Calculated properties

We ran r2SCAN+U on monoclinic Na2CuFeO4 (P2_1/m, monoclinic) and found that its magnetization M is 0.00 Bohr magnetons per atom.
When TiAs2S5 (C2) is calculated with r2SCAN+rVV10, the magnetization M is 0.00 Bohr magnetons per atom.
When tetragonal UNb5B4 (P4/m, tetragonal) is calculated with PBE, the magnetization M is 0.00 Bohr magnetons per atom.
When rhombohedral SnAsTe3 (R3m, rhombohedral) is calculated with r2SCAN+rVV10, the magnetization M is 0.00 Bohr magnetons per atom.
When orthorhombic BaSeO4 (Cmcm, orthorhombic) is calculated with r2SCAN, the magnetization M is 0.00 Bohr magnetons per atom.
We ran r2SCAN+rVV10 on CsGaI3 (Pm-3m) and found that its magnetization M is 0.00 Bohr magnetons per atom.
We ran r2SCAN+U on monoclinic La2ZnVO6 (P2_1/c, monoclinic) and found that its magnetization M is 0.10 Bohr magnetons per atom.
We ran r2SCAN+rVV10 on tetragonal Ac2ZrO4I2 (I4/mmm, tetragonal) and found that its magnetization M is 0.00 Bohr magnetons per atom.